ZrO2/SiO2 on Si(001), Si atom (bonded to 4 O at 1.60 to 1.63 Å; 2.5 Å into the amorphous SiO2 from the SiO2/ZrO2 interface nearest the channel's upper face) in a stack
functional: DFT-HSE06
remark: one small model of the interface
IAO partial charge on Si in the ground state: 1.83 e

SiO2 on strain-relaxed Si0.75Ge0.25(001), Si atom (bonded to 3 O at 1.61 to 1.63 Å and 1 Ge at 2.40 Å; 0.8 Å into the amorphous SiO2 from the interface) in a stack
functional: DFT-HSE06
remark: one small model of the interface; the alloy is an ordered stand-in
IAO partial charge on Si in the ground state: 1.49 e

SiO2/4H-SiC stack with (0001) and (000-1) interfaces, Si atom (bonded to 4 C at 1.81 to 1.94 Å; bonded to the added C; 3.3 Å into the 4H-SiC from the interface at the Si face (0001) of 4H-SiC) at interstitial C (charge 0; spin moment 2 μB; 4.2 Å into the 4H-SiC from the interface at the Si face (0001) of 4H-SiC) in a stack
functional: DFT-HSE06
remark: one small model of the interface
IAO partial charge on Si in the ground state: 1.10 e

Si(001)–Si4O5N2 interface, Si atom (bonded to 2 O at 1.59 to 1.63 Å and 2 N at 1.72 to 1.78 Å; 2.5 Å from the defect's centre; 1.5 Å into the amorphous Si4O5N2 from the interface) at a Si dangling bond (backed by two N and one O) (charge +1; 1.4 Å into the amorphous Si4O5N2 from the interface) in a stack
functional: DFT-HSE06
remark: one small model of the interface
IAO partial charge on Si in the ground state: 1.69 e

SiO2 film on the Si(001) substrate in model 2, Si atom (bonded to 1 H at 1.48 Å, 1 O at 1.62 Å and 2 Si at 2.30 to 2.31 Å; bonded to the added H; 2.3 Å into the Si from the interface) at a regular Si-Si bond with added H (charge 0; spin moment 1 μB; 1.8 Å into the Si from the interface) in a stack
functional: DFT-HSE06
remark: one small model of the interface; atoms move off their sites; the passivant doesn't stay bonded at the defect; the named bond stays whole, and another breaks
IAO partial charge on Si in the ground state: 0.70 e

Al2SiO5 on GaN(0001), Si atom (bonded to 4 O at 1.58 to 1.69 Å; 2.9 Å into the amorphous Al2SiO5 from the interface at the N face (000-1) of GaN) in a stack
functional: DFT-HSE06
remark: one small model of the interface
IAO partial charge on Si in the ground state: 1.77 e

SiO2 on polar GaN surfaces, Si atom (bonded to 3 O at 1.63 to 1.65 Å; 1.4 Å from the defect's centre; 3.6 Å into the amorphous SiO2 from the interface at the Ga face (0001) of GaN) at an O vacancy (charge 0; 3.6 Å into the amorphous SiO2 from the interface at the Ga face (0001) of GaN) in a stack
functional: DFT-HSE06
remark: one small model of the interface
IAO partial charge on Si in the ground state: 1.37 e

La-doped HfO2/SiO2 on Si(001), Si atom (bonded to 1 O at 1.61 Å and 2 Si at 2.29 Å; 0.0 Å from the defect's centre; 1.0 Å into the Si from the Si/SiO2 interface at the channel's upper face) at a Si dangling bond (backed by two Si and one O) (charge +1; 0.9 Å into the Si from the Si/SiO2 interface at the channel's upper face) in a stack
functional: DFT-HSE06
remark: one small model of the interface
IAO partial charge on Si in the ground state: 0.86 e

bilayer of a-SiO2 on top of a-InGaZnO4, Si atom (bonded to 3 O at 1.59 to 1.62 Å and 1 Cl at 2.14 Å; bonded to the added Cl; 0.3 Å into the amorphous SiO2 from the interface) at an O vacancy with added Cl (charge +1; 0.6 Å into the amorphous InGaZnO4 from the interface) in a stack
functional: DFT-HSE06
remark: one small model of the interface; includes a wider rearrangement of the stack
IAO partial charge on Si in the ground state: 1.65 e

SiO2 on the polar faces of Al0.25Ga0.75N, Si atom (bonded to 4 O at 1.59 to 1.64 Å; 6.0 Å into the amorphous SiO2 from the interface at the N face (000-1) of Al0.25Ga0.75N) in a stack
functional: DFT-HSE06
remark: one small model of the interface
IAO partial charge on Si in the ground state: 1.85 e

amorphous SiO2 with an orthorhombic HfO2(100) overlayer, Si atom (bonded to 4 O at 1.62 to 1.64 Å; 5.3 Å into the amorphous SiO2 from the interface) in a stack
functional: DFT-HSE06
remark: one small model of the interface
IAO partial charge on Si in the ground state: 1.84 e

HfO2/SiO2 on Si0.75Ge0.25(001) strained to Si, Si atom (bonded to 4 O at 1.62 to 1.64 Å; 1.8 Å into the amorphous SiO2 from the Si0.75Ge0.25/SiO2 interface at the channel's upper face) in a stack
functional: DFT-HSE06
remark: one small model of the interface; the alloy is an ordered stand-in
IAO partial charge on Si in the ground state: 1.83 e

Si3N4 on polar GaN surfaces, Si atom (bonded to 4 N at 1.74 to 1.91 Å; 4.0 Å from the defect's centre; 2.2 Å into the amorphous Si3N4 from the interface at the Ga face (0001) of GaN) at a Ga dangling bond (backed by three N) (charge +1; 1.1 Å into the GaN from the interface at the Ga face (0001) of GaN) in a stack
functional: DFT-HSE06
remark: one small model of the interface
IAO partial charge on Si in the ground state: 1.42 e

SiO2/Si3N4 stack, Si atom (bonded to 3 O at 1.61 to 1.63 Å and 1 N at 1.71 Å; 2.5 Å into the amorphous SiO2 from the interface) in a stack
functional: DFT-HSE06
remark: one small model of the interface
IAO partial charge on Si in the ground state: 1.79 e

Al2O3/SiO2 on Si(001), Si atom (bonded to 1 H at 1.48 Å and 3 Si at 2.35 to 2.38 Å; 0.6 Å into the Si from the Si/SiO2 interface at the channel's lower face) in a stack
functional: DFT-HSE06
remark: one small model of the interface
IAO partial charge on Si in the ground state: 0.07 e

bilayer of a-Al2O3 on top of a-SiO2, Si atom (bonded to 3 O at 1.62 to 1.63 Å and 1 Si at 2.31 Å; 1.5 Å from the defect's centre; 1.0 Å into the amorphous SiO2 from the interface) at an O vacancy (charge 0; 1.7 Å into the amorphous SiO2 from the interface) in a stack
functional: DFT-HSE06
remark: one small model of the interface
IAO partial charge on Si in the ground state: 1.37 e

Al2O3 on Si(001), Si atom (bonded to 3 Si at 2.33 to 2.39 Å; 0.0 Å from the defect's centre; 0.6 Å into the Si from the interface) at a Si dangling bond (backed by three Si) (charge 0; spin moment 1 μB; 0.6 Å into the Si from the interface) in a stack
functional: DFT-HSE06
remark: one small model of the interface
IAO partial charge on Si in the ground state: -0.06 e